When Ag1 Au1 P1 Sb1 Sr2 [Cm] is calculated with hybrid DFT (HSE06), the E_mix (ref. Sr₂Ag₂PSb and Sr₂Au₂PSb, both P6̄m2) is 3.649 meV atom⁻¹.